DFT results

With PBE, we obtain for CdAs (space group Pbca) a ΔHf of -0.08 eV atom⁻¹.

Calculations on NaSr2O6Br (space group Fm-3m, No. 225) with PBE (remark: doubtful: it includes the strain energy of another functional's geometry) yield a ΔHf of -1.28 eV atom⁻¹.